Simulation summary

Compound & Space group & System & Functional & Bulk resistivity at room temperature [μΩ·cm] \\
\hline
SrNiGe2 & R-3m & - & DFT-PBEsol & 16.8 \\
TaNiB & Cmcm & - & DFT-PBEsol & 19.8 \\
CaCu2Al & P63/mmc & on the lattice of BaCu2Al & DFT-PBEsol & 13.9 \\
cubic Sc3ZnO & Pm-3m & - & DFT-r2SCAN & 23.9 \\